Pm-3n V3Sb(110)/P21/c La2SiO5(100) interface by r²SCAN+rVV10 -> shortest nearest-neighbour distance across the interface 1.96 Å, interfacial dipole energy 2.63 eV
amorphous B0.9Mg0.1O0.88N0.38/Ge by dielectric-dependent PBE0 (remark: a learned potential made the glass; this method failed its lab check) -> calculated E_g,ins 7.304 eV
amorphous Al2O3 covered by CoPt by r²SCAN (remark: a learned potential made the glass; this method failed a lab check: effective work function on HfO₂) -> effective work function 5.002 eV
(0001)-oriented Ti5Si3 contact on (111)-oriented silicon, with antimony substituted for silicon at the interface, at a coverage of 1.95 × 10¹⁴ atoms cm⁻² by HSE (remark: the contact is strongly strained; the reference site may not be converged; a lone dopant may differ; an idealized interface; the same calculation in r2SCAN failed its lab check) -> solute segregation energy ΔE_seg referenced to a bulk-like site in Si -1.14 eV, energy to transfer the dopant from the Ti5Si3 interior to the interface -0.41 eV, relative solute energy in bulk Ti5Si3 (solute in bulk Si taken as zero) -0.73 eV
Immm V3B4(001)/I4/m Ga2Te5(121) interface by r²SCAN+rVV10 (remark: this method failed a lab check: work of separation) -> interface separation energy 2.72 J/m²
Pm-3m TiIr3(100)/Pa-3 RuS2(100) interface by r²SCAN+rVV10 -> shortest nearest-neighbour distance across the interface 2.22 Å, interfacial dipole energy 0.29 eV
Pm-3m ScAl3(100)/P21/c ZrO2(111) contact by r²SCAN+rVV10 with HSE06 band edges (remark: this method failed a lab check: a barrier's change between two metals on one substrate) -> electron Schottky barrier 0.93 eV, hole Schottky barrier 4.27 eV
I4/mcm TiSb2(110)/I41/amd Mg2NF(001) interface by r²SCAN+rVV10 -> shortest nearest-neighbour distance across the interface 1.89 Å, interfacial dipole energy 2.09 eV
Pm-3m RuAl(111)/P312 SrGeTeO6(11-22) interface by r²SCAN+rVV10 (remark: this method failed a lab check: work of separation) -> interface separation energy 2.44 J/m²
P4/mmm Sr2Nb5O9(001)/P42/mnm MgF2(100) interface by r²SCAN+rVV10 (remark: this method failed a lab check: work of separation) -> interface separation energy 0.64 J/m²
P-421m BaSe3(001)/I41/amd In2S3(001) interface by r²SCAN+rVV10 -> interface separation energy 0.33 J/m², shortest nearest-neighbour distance across the interface 2.79 Å, interfacial dipole energy -0.44 eV
NiAl(110) on anatase-type TiO2(101) by r²SCAN+rVV10 -> interlayer distance at the interface 1.60 Å